Computed values

Calculations on La2GeCl2 (space group R-3m) with r²SCAN+D3(BJ) yield a mass density of 4.575 g/cm3, a mean NN distance of 2.974 Å, an a of 4.361 Å, a c lattice constant of 27.86 Å and a ⟨d_NN⟩ (Cl site, 3-fold coordination) of 2.956 Å.